Computed values

Formula, Space group, Theory, Result
tetragonal Hf4MnPd15, "P4/mmm, tetragonal", r2SCAN meta-GGA, average Bader volume of Hf 12.4 Å³; average Bader volume of Mn 11.4 Å³; average Bader volume of Pd 16.8 Å³
Cs2H2Cl3F, Fmm2, r2SCAN+rVV10, average Bader volume of Cs 38.2 Å³; average Bader volume of H 2.1 Å³; average Bader volume of Cl 35.6 Å³; average Bader volume of F 21.0 Å³
triclinic Hf2ON2, "P1, triclinic", r2SCAN meta-GGA, average Bader volume of Hf 10.7 Å³; average Bader volume of O 12.8 Å³; average Bader volume of N 14.6 Å³
orthorhombic Cs2BaHgSb2, "Pmc21, orthorhombic", r2SCAN+rVV10, average Bader volume of Cs 39.8 Å³; average Bader volume of Ba 30.4 Å³; average Bader volume of Hg 34.0 Å³; average Bader volume of Sb 49.6 Å³